Calculated properties

the gas-phase oxidative addition Pt(CH3)2(CO)2 + HI → PtH(CH3)2I(CO)2; CCSD(T)//ωB97X-D3(BJ) (remark: the same calculation in ωB97M-V missed its lab check on activation energies; its basis overbinds saddles with such heavy atoms, so the barrier is probably too low); H(TS) − H(separated reactants) at 298 K on the singlet (S = 0) surface 66.3 kJ/mol
gas-phase abstraction Ti(N(CH3)2)2Cl2 + SiH3 → Ti(N(CH3)2)2Cl + SiH3Cl; ωB97M-V//ωB97X-D3(BJ) (remark: this method missed its lab check on activation energies); Δ‡H at 298 K (doublet PES, referenced to separated reactants) -1.9 kJ/mol
gas-phase addition WO2Cl2 + SiCl(CH3)3 → WO(Si(CH3)3(O))Cl3; PW6B95-D3(BJ)//ωB97X-D3(BJ) (remark: not checked against measurements); H(TS) − H(separated reactants) at 298 K on the singlet (S = 0) surface 54.5 kJ/mol
ligand redistribution WH3(O)F(g) + SiH4(g) → WH4(O)(g) + SiH3F(g); ωB97M-V//ωB97X-D3(BJ) (ωB97X-V for some structures) (remark: not checked against measurements; the saddle lies below the separated products); H(TS) − H(separated reactants) at 298 K on the singlet (S = 0) surface 50.8 kJ/mol
gas-phase ligand exchange MoH2(EtCp)2 + SiH2Cl2 → MoH(EtCp)2Cl + SiH3Cl; r2SCAN-D4//ωB97X-D3(BJ) (remark: not checked against measurements); H(TS) − H(separated reactants) at 298 K on the singlet (S = 0) surface 114.1 kJ/mol
ligand redistribution WBr5(g) + SiH2Cl2(g) → WHBr4(g) + SiHBrCl2(g); PW6B95-D3(BJ)//ωB97X-D3(BJ) (remark: not checked against measurements; strong spin-orbit coupling is left out); Δ‡H at 298 K (doublet PES, referenced to separated reactants) 41.6 kJ/mol
the gas-phase protolysis Ga(C2H5)2Cl + HCl → Ga(C2H5)Cl2 + C2H6; r2SCAN-D4//ωB97X-D3(BJ) (remark: the same calculation in ωB97M-V missed its lab check on activation energies); H(TS) − H(separated reactants) at 298 K on the singlet (S = 0) surface 11.7 kJ/mol
bimolecular oxidative-addition reaction between Ir(CH2CHCH2)(CO)3(g) and N2H4(g) producing Ir(CH2CHCH2)(NH2)2(CO)3(g); ωB97M-V//ωB97X-D3(BJ) (remark: this method missed its lab check on activation energies); H(TS) − H(separated reactants) at 298 K on the singlet (S = 0) surface 246.2 kJ/mol
the gas-phase ligand exchange AlF3 + Si(CH3)3(N(CH3)2) → Al(N(CH3)2)F2 + SiF(CH3)3; ωB97M-V//ωB97X-D3(BJ) (remark: not checked against measurements; the saddle lies below the separated products); H(TS) − H(separated reactants) at 298 K on the singlet (S = 0) surface -57.5 kJ/mol
homogeneous gas-phase protolytic reaction between Ga(C2H5)(NH2)2 and NH3 producing Ga(NH2)3 and C2H6; PW6B95-D3(BJ)//ωB97X-D3(BJ) (remark: the same calculation in ωB97M-V missed its lab check on activation energies); H(TS) − H(separated reactants) at 298 K on the singlet (S = 0) surface 107.4 kJ/mol
the gas-phase protolysis MoHCl3 + H2 → MoH2Cl2 + HCl; CCSD(T)//ωB97X-D3(BJ) (remark: the same calculation in ωB97M-V missed its lab check on activation energies; the saddle lies below the separated products; its basis overbinds saddles with such heavy atoms, so the barrier is probably too low); enthalpy of activation at 298 K (triplet pathway, from separated reactants) 130.7 kJ/mol
the gas-phase oxidative addition RhCl(PF3) + HBr → RhHBrCl(PF3); PBE0-D3(BJ)//ωB97X-D3(BJ) (remark: the same calculation in ωB97M-V missed its lab check on activation energies); enthalpy of activation at 298 K (triplet pathway, from separated reactants) -14.6 kJ/mol
ligand redistribution ZnCl2(g) + SiH(CH3)3(g) → ZnHCl(g) + SiCl(CH3)3(g); r2SCAN-D4//ωB97X-D3(BJ) (remark: not checked against measurements); H(TS) − H(separated reactants) at 298 K on the singlet (S = 0) surface 64.3 kJ/mol
ligand redistribution SiF4(g) + GeH4(g) → SiHF3(g) + GeH3F(g); CCSD(T)//ωB97X-D3(BJ) (remark: not checked against measurements; its basis overbinds saddles with such heavy atoms, so the barrier is probably too low); H(TS) − H(separated reactants) at 298 K on the singlet (S = 0) surface 207.7 kJ/mol
gas-phase protolysis Pt(CH3)3Cp + HBr → Pt(CH3)3Br + CpH; PW6B95-D3(BJ)//ωB97X-D3(BJ) (remark: the same calculation in ωB97M-V missed its lab check on activation energies); H(TS) − H(separated reactants) at 298 K on the singlet (S = 0) surface 64.4 kJ/mol
gas-phase reaction of Ni(acac)2 with SiH2Cl2 to form Ni(SiHCl2)(acac) and acetylacetone (Hacac), Hacac: acetylacetone (enol), acac: acetylacetonate; PW6B95-D3(BJ)//ωB97X-D3(BJ) (remark: not checked against measurements; the saddle lies below the separated products; a ground state's spin is unsure); enthalpy of activation at 298 K (triplet pathway, from separated reactants) 121.7 kJ/mol
gas-phase Pt(acac)2 + Cl -> Pt(CH3C(O)CHC(CH2)O)(acac) + HCl, acac: acetylacetonate; r2SCAN-D4//ωB97X-D3(BJ) (remark: the same calculation in ωB97M-V missed its lab check on activation energies); Δ‡H at 298 K (doublet PES, referenced to separated reactants) -55.6 kJ/mol
ligand redistribution GeCl4(g) + BBr3(g) → GeBrCl3(g) + BBr2Cl(g); PBE0-D3(BJ)//ωB97X-D3(BJ) (remark: not checked against measurements); H(TS) − H(separated reactants) at 298 K on the singlet (S = 0) surface 91.1 kJ/mol
the gas-phase ligand exchange SiH2I2 + SiH2I2 → SiHI3 + SiH3I; PBE0-D3(BJ)//ωB97X-D3(BJ) (remark: not checked against measurements); H(TS) − H(separated reactants) at 298 K on the singlet (S = 0) surface 145.0 kJ/mol
gas-phase protolysis Nb((CH3)3CN)(N(CH3)2)3 + N2H4 → Nb((CH3)3CN)(N(CH3)2)2(NH2NH) + HN(CH3)2; PBE0-D3(BJ)//ωB97X-D3(BJ) (remark: the same calculation in ωB97M-V missed its lab check on activation energies); H(TS) − H(separated reactants) at 298 K on the singlet (S = 0) surface 6.1 kJ/mol
homogeneous gas-phase protolytic reaction between GeH3OH and H2O producing GeH2(OH)2 and H2; r2SCAN-D4//ωB97X-D3(BJ) (remark: the same calculation in ωB97M-V missed its lab check on activation energies); H(TS) − H(separated reactants) at 298 K on the singlet (S = 0) surface 139.9 kJ/mol
the gas-phase addition RuOF4 + HBr → Ru(OH)BrF4; PW6B95-D3(BJ)//ωB97X-D3(BJ) (remark: not checked against measurements; spin-contaminated; a far lower saddle may exist); H(TS) − H(separated reactants) at 298 K on the singlet (S = 0) surface 124.8 kJ/mol
gas-phase addition pathway from Nb((CH3)3CN)(N(CH3)2)3 + CH3OH to Nb((CH3)3CNH)(N(CH3)2)3(CH3O); PW6B95-D3(BJ)//ωB97X-D3(BJ) (remark: not checked against measurements); H(TS) − H(separated reactants) at 298 K on the singlet (S = 0) surface 23.2 kJ/mol
gas-phase oxidative addition WCp2 + Cl2 → WCp2Cl2; PBE0-D3(BJ)//ωB97X-D3(BJ) (remark: the same calculation in ωB97M-V missed its lab check on activation energies; strong spin-orbit coupling is left out); enthalpy of activation at 298 K (triplet pathway, from separated reactants) -10.4 kJ/mol
homogeneous gas-phase protolytic reaction between SiH2I2 and HN(CH3)2 producing SiHI2N(CH3)2 and H2; PW6B95-D3(BJ)//ωB97X-D3(BJ) (remark: the same calculation in ωB97M-V missed its lab check on activation energies); H(TS) − H(separated reactants) at 298 K on the singlet (S = 0) surface 111.1 kJ/mol
homogeneous gas-phase protolytic reaction between Ga(CH3O)(CH3)2 and CH3OH producing Ga(CH3O)2(CH3) and CH4; r2SCAN-D4//ωB97X-D3(BJ) (remark: the same calculation in ωB97M-V missed its lab check on activation energies); H(TS) − H(separated reactants) at 298 K on the singlet (S = 0) surface 30.5 kJ/mol
homogeneous gas-phase protolytic reaction between ZrCl4 and PH3 producing Zr(PH2)Cl3 and HCl; r2SCAN-D4//ωB97X-D3(BJ) (remark: the same calculation in ωB97M-V missed its lab check on activation energies; the saddle lies below the separated products); H(TS) − H(separated reactants) at 298 K on the singlet (S = 0) surface 130.1 kJ/mol
homogeneous gas-phase protolytic reaction between SiH2FN(CH3)2 and HF producing SiHF2N(CH3)2 and H2; ωB97M-V//ωB97X-D3(BJ) (remark: this method missed its lab check on activation energies); H(TS) − H(separated reactants) at 298 K on the singlet (S = 0) surface 96.1 kJ/mol
the gas-phase addition WO2Cl2 + HBr → WO(OH)BrCl2; CCSD(T)//ωB97X-D3(BJ) (remark: not checked against measurements; part of the path wasn't followed, so the barrier may be higher; its basis overbinds saddles with such heavy atoms, so the barrier is probably too low); H(TS) − H(separated reactants) at 298 K on the singlet (S = 0) surface 37.4 kJ/mol
homogeneous gas-phase protolytic reaction between Ga(C2H5)2I and HI producing Ga(C2H5)I2 and C2H6; ωB97M-V//ωB97X-D3(BJ) (remark: this method missed its lab check on activation energies); H(TS) − H(separated reactants) at 298 K on the singlet (S = 0) surface 34.2 kJ/mol
homogeneous gas-phase protolytic reaction between TaF4I and HI producing TaF3I2 and HF; PBE0-D3(BJ)//ωB97X-D3(BJ) (remark: the same calculation in ωB97M-V missed its lab check on activation energies; the saddle lies below the separated products); H(TS) − H(separated reactants) at 298 K on the singlet (S = 0) surface 27.0 kJ/mol
gas-phase reaction Si(CH3)3(OCH3) + SiCl(OSiH3)3 → SiCl(CH3)3 + Si(OCH3)(OSiH3)3, second reactant: a molecular model of a chloride; surface modeled: silica; ωB97M-V//ωB97X-D3(BJ) (remark: not checked against measurements; part of the path wasn't followed, so the barrier may be higher; a lower saddle may exist); H(TS) − H(separated reactants) at 298 K on the singlet (S = 0) surface 92.3 kJ/mol